Compound, Space group, Functional, Energy relative to the P63mc (form 1) phase [meV per atom]
cubic zinc telluride, No. 216, PET-OMAD-S (machine-learned potential), -1.38